Calculated properties

ligand redistribution WF6(g) + AlCl3(g) → WClF5(g) + AlCl2F(g) by ωB97X-D3(BJ) => entropy change at 298 K and 1 bar from the separated reactants to the singlet activated complex of step 2 of 2 -173.8 J/(mol K), vibrational zero-point term in H(TS) − H(separated reactants) for elementary step 2 of 2 along the singlet route 5.4 kJ mol⁻¹
the gas-phase oxidative addition RuCl4 + H2 → RuH2Cl4 by ωB97X-D3(BJ) (remark: a ground state's spin is unsure; spin-contaminated) => transition-state entropy at 298 K and 1 bar (relative to the separated reactants, singlet path) -112.0 J/(mol K), zero-point contribution to the transition-state enthalpy (relative to the separated reactants, singlet path) 14.7 kJ/mol
ligand redistribution WOF4(g) + AlH3(g) → WH(O)F3(g) + AlH2F(g) by ωB97X-D3(BJ) => entropy change at 298 K and 1 bar from the separated reactants to the singlet activated complex of step 2 of 2 -127.9 J/(mol K), vibrational zero-point term in H(TS) − H(separated reactants) for elementary step 2 of 2 along the singlet route 9.4 kJ mol⁻¹
silyl-transfer reaction RhCl(PF3)2 + SiH2Cl2 → Rh(SiHCl2)(PF3)2 + HCl in the gas phase by ωB97X-D3(BJ) => entropy change at 298 K and 1 bar from the separated reactants to the singlet activated complex of step 1 of 2 -192.7 J/(mol K), vibrational zero-point term in H(TS) − H(separated reactants) for elementary step 1 of 2 along the singlet route 2.1 kJ mol⁻¹
gas-phase ligand exchange Rh(C2H4)2Cp + Al(CH3)3 → Rh(C2H4)2(CH3) + Al(CH3)2Cp by ωB97X-D3(BJ) => entropy change at 298 K and 1 bar from the separated reactants to the singlet activated complex of step 1 of 2 -215.6 J/(mol K), vibrational zero-point term in H(TS) − H(separated reactants) for elementary step 1 of 2 along the singlet route 7.0 kJ mol⁻¹
gas-phase addition of NH3 to MoO2Cl2 to form Mo(NH2O)(OH)Cl2 by ωB97X-D3(BJ) (remark: spin-contaminated) => entropy change at 298 K and 1 bar from the separated reactants to the singlet activated complex of step 2 of 2 -139.8 J/(mol K), vibrational zero-point term in H(TS) − H(separated reactants) for elementary step 2 of 2 along the singlet route 2.6 kJ mol⁻¹
the gas-phase oxidative addition Ru(chd)(CO)2 + H2 → RuH2(chd)(CO)2, chd: 1,3-cyclohexadiene by ωB97X-D3(BJ) => entropy change at 298 K and 1 bar from the separated reactants to the singlet activated complex of step 2 of 2 -132.1 J/(mol K), vibrational zero-point term in H(TS) − H(separated reactants) for elementary step 2 of 2 along the singlet route 13.0 kJ mol⁻¹
gas-phase reaction RuO4 + Si(NH2)(OSiH3)3 → RuO3(OSi(OSiH3)3)(NH2), second reactant: a molecular model of an amino group on oxide; surface modeled: silicon oxynitride by ωB97X-D3(BJ) (ωB97X-V for some structures) => entropy change at 298 K and 1 bar from the separated reactants to the singlet activated complex of step 2 of 2 -203.4 J/(mol K), vibrational zero-point term in H(TS) − H(separated reactants) for elementary step 2 of 2 along the singlet route 7.0 kJ mol⁻¹
the gas-phase abstraction RhCl(CO)2 + H → Rh(CO)2 + HCl by ωB97X-D3(BJ) => transition-state entropy at 298 K and 1 bar (relative to the separated reactants, doublet path) -75.1 J/(mol K), zero-point contribution to the transition-state enthalpy (relative to the separated reactants, doublet path) 11.7 kJ/mol
gas-phase oxidative addition Ir(MeCp) + CH4 → IrH(MeCp)(CH3) by ωB97X-D3(BJ) => entropy change at 298 K and 1 bar from the separated reactants to the singlet activated complex of step 2 of 2 -146.1 J/(mol K), vibrational zero-point term in H(TS) − H(separated reactants) for elementary step 2 of 2 along the singlet route -0.8 kJ mol⁻¹
the gas-phase ligand exchange RuF5 + AlH3 → RuHF4 + AlH2F by ωB97X-D3(BJ) => transition-state entropy at 298 K and 1 bar (relative to the separated reactants, quartet path) -134.0 J/(mol K), zero-point contribution to the transition-state enthalpy (relative to the separated reactants, quartet path) 6.9 kJ/mol
the gas-phase ligand exchange TiCpCl3 + AlH3 → TiHCpCl2 + AlH2Cl by ωB97X-D3(BJ) => entropy change at 298 K and 1 bar from the separated reactants to the singlet activated complex of step 2 of 2 -170.2 J/(mol K), vibrational zero-point term in H(TS) − H(separated reactants) for elementary step 2 of 2 along the singlet route 11.1 kJ mol⁻¹